r2SCAN+U run on CaTiO₂ in P6₃/mmc, hexagonal finished: volume per atom = 11.2 Å³/atom
r2SCAN+U run on Na₃AgCu₄O₈ in P2/m, monoclinic finished: volume per atom = 11.4 Å³/atom